Simulation summary

Within r²SCAN+rVV10, Ba1 S1 Se2 Ti1 (P4/mmm) is found to have a Ti quadrupolar coupling magnitude of 20.0 MHz, a maximum titanium nuclear quadrupole resonance (NQR) frequency of 4.28 MHz, a principal component of the electric field gradient at the selenium site of 11.1 ×10²¹ V/m², a ηQ(Se) of 0.36, a principal component of the electric field gradient at the sulfur site of 2.07 ×10²¹ V/m² and a ηQ(S) of 0.00.